Calculated properties

BaSrZr2O6 (Fm-3m) was studied in DFT-PBE, where its Debye temperature (elastic) equals 542.2 K.